First-principles data

Compound & Space group & System & Functional & Remark & Result \\
\hline
zirconium disulfide (ZrS2) & - & 2D sheet & PBE & - & ionization potential 6.47 eV \\
PtCu & P4/mmm & - & PBE & doubtful & density of states within about 0.2 eV of the Fermi level 0.876 states/eV per atom \\
Au4PbBi & #216 & - & MACE-MPA-0 (machine-learned potential) & - & formation energy -0.07 eV/atom \\
LiLaSb2O7 & I-4m2 & - & LAK & - & computed band gap 1.13 eV \\
Al4As3PO16 & #82 & - & PBE & - & lattice constant a 7.277 Å; lattice constant c 15.20 Å; density 2.556 g/cm³; mean distance to the nearest neighbour 1.679 Å; shortest distance from Al to its first shell of neighbours 1.755 Å; longest distance from Al to its first shell of neighbours 1.766 Å \\
Y3AlN4 & #65 & ordered Imma structure & WC & doubtful: it includes the strain energy of another functional's geometry & formation energy -1.77 eV/atom \\
hexagonal boron nitride & - & +1.6% [11-20] uniaxial strain & GFN1-xTB (tight binding) & - & lowest optical phonon at the zone centre (negative if imaginary) 18.14 cm⁻¹ \\
Ba2BiVO6 & P4/mmm & - & PET-OMat-S (machine-learned potential) & - & volume 15.4 Å³/atom \\
Ba2AsTaO6 & #225 & - & LDA & - & Poisson's ratio (Hill average) 0.286; longitudinal speed of sound in a polycrystal 6.023 km/s; transverse speed of sound in a polycrystal 3.298 km/s; elastic Debye temperature 457.1 K; hole mass (harmonic mean over directions) 0.325 m_e \\
SrBiO2I & #63 & -1% [100] uniaxial strain & HSE06@PBE & - & computed band gap 3.81 eV \\
K6ZnS4 & P63mc & - & HSE06@PBE & - & computed band gap 2.98 eV \\
ordered Mg0.5Zn2.5As2 & #111 & - & PBE & - & density 5.025 g/cm³; mean distance to the nearest neighbour 2.575 Å; lattice constant a 6.019 Å; lattice constant c 5.936 Å; mean distance from the Zn site to its 4 nearest neighbours 2.585 Å \\